Simulation summary

Crystal; Space group; System; Method; Remark; Average distance between the defect H atom and 4 neighboring Ca atoms [Å]
CaF2; Fm-3m; pair made of a vacant F site and a H interstitial, defect charge 0, local symmetry Td; RPBE at r²SCAN's lattice; the H fills the vacancy; 2.336